When Mn7Ga [Im-3m, cubic] is calculated with r²SCAN, the magnetic moment per atom is 0.48 μ_B/atom.